First-principles data

Crystal & Symmetry & Case & Method & Remark & Result \\
\hline
alpha-quartz germanium oxide & - & $\mathrm{Hf_{Ge}}$-$\mathrm{P_{Ge}}$ pair, charge 0, spin 1/2, about C1 symmetry, nucleus: Hf with 5 O at 1.92 to 2.23 Å, part of the defect, 4.63 Å from the atom with the most spin & HSE06 & this charge is never the stable one & atomic spin population (Voronoi partitioning) 0.005 electrons; d contribution to the site's PAW-sphere spin magnetisation 0.004 electrons \\
Ir(111) with 0.25 ML of O in fcc hollows, (2×2) & - & band of the antisymmetric Ru-C stretch of CH bonded to two C and Ru (mixed with the symmetric Ir-C stretch of CH bonded to two C and Ir; skeletal bend at CH bonded to two C and Ru; 2 modes per cell) at the reacting site after the step RuCp2 → Ru(C5H5)* + C5H5*, cell area 1.0 nm² & PBEsol & such values missed their lab check in r2SCAN+rVV10; the product may have lower forms & intensity-weighted mean harmonic frequency 368 cm⁻¹ \\
individual rhenium adatom on the surface of monolayer 1T-SnS$_{2}$ & - & - & PBEsol & the same calculation in r2SCAN+rVV10 missed its lab check on barriers; the adatom is metastable, as it's lower once it enters or rearranges the surface; it may sink or react before it hops & E$_{d}$ (hopping, easiest direction) 2.240 eV \\
amorphous HfF$_{4}$ (a-HfF$_{4}$) & - & ligand transfer F* + Al(CH3)3 → CH3* + AlF(CH3)2, which hands CH3 to a top Hf atom (originally bonded to 6 F), 1.39 nm² surface cell & RPBE//r²SCAN+rVV10 & r2SCAN+rVV10 missed its lab check on barriers; a higher saddle may lie on the way; a lower path may exist; a more strongly bound state lies off this path; one site of one small amorphous model & overall barrier including desorption (largest rise from any state to a later one) 0.64 eV \\
gas-phase ion-pair formation e⁻ + ZnMe(SiCl3) → Zn(SiCl3)⁺ + CH3⁻ + e⁻ & - & - & CCSD(T)//ωB97X-D3(BJ) & not checked against measurements & 0 K thermochemical threshold energy 10.32 eV \\
clean aluminum (111) surface & - & ordered monolayer of the carboxylic acid C7H5F9O2 (R-COOH → RCOO* + ½ H2, R = 1H,1H,2H,2H-perfluorohexyl), packing density 2.42 molecules/nm², 1 per supercell & BEEF-vdW on rev-vdW-DF2 geometries & not checked against measurements & work function of the surface without the monolayer 4.27 eV \\
4H-SiC & P63mc & vacancy of Si next to interstitial F, on the hexagonal site of Si, net spin 1 μB at charge 0 and 2 μB at charge -1 & HSE06 & the spin is unsure; may be a broken-symmetry spin state; such values missed their lab check & ΔE$_{rel}$ at q = 0, initial geometry q = -1 0.35 eV; S (q = 0, from the q = -1 geometry) 6.7; energy of the effective phonon mode at charge 0, 1D configuration coordinate for the 0/-1 transition 43 meV; ΔE$_{rel}$ at q = -1, initial geometry q = 0 0.25 eV; S (q = -1, from the q = 0 geometry) 5.3; energy of the effective phonon mode at charge -1, 1D configuration coordinate for the 0/-1 transition 36 meV \\
reaction chd* → cyclo[CH2CHCHCHCHCH]* + H* on Rh(111) precovered with 2.5 Me-amd per nm² & - & 1.57 nm² cell, Me-amd: N,N'-dimethylacetamidinate, chd: 1,3-cyclohexadiene & optB88-vdW//rev-vdW-DF2 & the same calculation in rev-vdW-DF2 missed its lab check on clean surfaces' barriers & activation energy (E$_{a}$) relative to the adsorbed reactant state 0.44 eV \\
gas-phase reaction WBr2F3 + HF → WBrF4 + HBr & - & - & ωB97X-D3(BJ) & - & newly formed W–F bond distance in product 1 1.89 Å; BO_Mayer(W–F) of the new bond in product 1 0.97; net atomic charge of W in the first product by Hirshfeld partitioning 0.80 e; H–Br internuclear separation for the new bond in the second-listed product 1.42 Å; H–Br Mayer bond order in the second product (new bond) 0.99 \\
reaction 1/2 [CoCl2]2(g) + 22/3 SiH2Cl2(g) → CoSi2(s) + 2/3 SiCl4(g) + 14/3 SiHCl3(g) + 5 H2(g) & - & - & ωB97M(2) with measured sublimation enthalpies and rev-vdW-DF2's formation energy of the solid & the same calculation in ωB97M-V missed its lab check & heat of reaction at 298 K (ΔH) -3.69 eV \\
ZnEt2 adsorbed on Pt(111), with a quarter layer of O in fcc hollows (2×2) & - & not dissociated, surface concentration 0.94E14 cm-2 & r²SCAN+rVV10 & at best metastable, as a reacted form is lower in r2SCAN+rVV10 & shortest Zn(adsorbate)-O(surface) bond length 2.24 Å; shortest H(adsorbate)-Pt(surface) bond length 1.90 Å; largest change in Zn-C bond length on adsorption 0.067 Å; largest change in C-H bond length on adsorption 0.048 Å; largest change in C-C bond length on adsorption -0.023 Å \\
Cr at the coincidence interface of Ru(0001) with O-terminated α-quartz SiO2(0001) & - & one solute atom per 0.82 nm², matched at 13:4 surface cells, rotated by 13.9°, SiO2 strained by -0.9% and -0.9% & r2SCAN & not checked against measurements; an idealized interface, with no sites tried inside the SiO2; the fracture surfaces are metastable; the bare oxygen-rich face may have a lower form & E$_{seg}$,FS (solute, bulk Ru substitutional site to Ru fracture surface, negative if bound) -0.31 eV \\
β-Si3N4 & P63/m & Rh on Si's site, charge -1, spin 1, about C1 symmetry, nucleus: Rh with 4 N at 1.91 to 2.05 Å, part of the defect and with the most spin & HSE06 & transition-metal guests' couplings missed their lab check; the orbital term is left out, and may be large & A$_{iso}$(¹⁰³Rh) 37.1 MHz; anisotropic ¹⁰³Rh hyperfine constant b (A∥ = a + 2b) 17.7 MHz \\
In-Ga-Zn oxide (amorphous, 2:3:1 metal atomic ratio) & - & In atom (bonded to 6 O at 2.13 to 2.29 Å), defect-free quenched configuration #6 & r2SCAN & such values missed their lab check, which had only other elements; a learned potential made the glass & C_Q (e²qQ/h) of ¹¹⁵In 97 MHz; quadrupolar asymmetry parameter η$_{Q}$ 0.50 \\
P diffusion along the coherent interface of Rh(111) with Ru(0001) & - & domain matching at 1:1 surface unit cells, 0° twist, Ru carrying strains of -0.6% and -0.6% & PBEsol & the same calculation in r2SCAN missed its lab check; an idealized interface & energy of substitutional P above the most favourable P configuration there 0.00 eV; energy of the P_Rh–v_Rh pair above the most favourable P configuration there 1.67 eV; energy of interstitial or interstitialcy P above the most favourable P configuration there 1.37 eV \\
HfO$_{2}$($\bar{1}$11) (monoclinic, hydroxylated, terminal OH 2.3/nm², bridging OH 2.3/nm²) & - & band of the bend of OH bonded to two Hf (the 2nd highest in wavenumber of 4 such; one mode per cell) at the reacting site after the step O-H* + O-Hf(OH)3* → (O)2Hf(OH)2* + H2O (earlier: HfCl4 binds at O-H and loses Cl as HCl, then H2O replaces the grafted group's Cl with OH, releasing HCl (three times)), cell area 1.3 nm² & r²SCAN+rVV10 & such values missed their lab check in r2SCAN+rVV10; the product may have lower forms & harmonic vibrational wavenumber ν̃ 928 cm⁻¹; harmonic frequency with H replaced by D 672 cm⁻¹ \\